Computed values

* β-Si3N4 (space group P63/m), C on Si's site next to C on Si's site, charge +1, spin 1/2, about Cs symmetry, nucleus: N with 3 Si at 1.73 to 1.74 Å, 2.79 Å from the atom with the most spin, mean of 2 alike: r2SCAN on HSE06 geometries (remark: in a test radical the isotropic part was over 25% off the all-electron value) isotropic ¹⁴N hfcc 5.56 MHz, axial part b of the ¹⁴N hyperfine interaction (A∥ = a_iso + 2b) 3.09 MHz
* α-GaN, antisite Ga on the N sublattice, charge +2, spin 1, about C3v symmetry, nucleus: N with 4 Ga at 1.92 to 1.96 Å, 3.3 Å from the atom with the most spin, mean of 3 alike: r2SCAN on HSE06 geometries (remark: in a test radical the isotropic part was over 25% off the all-electron value) isotropic ¹⁴N hfcc 4.05 MHz, axial part b of the ¹⁴N hyperfine interaction (A∥ = a_iso + 2b) 1.10 MHz